MACE-MPA-0 (machine-learned potential) run on orthorhombic MoS4Sn [Imma] finished: K0 = 34 GPa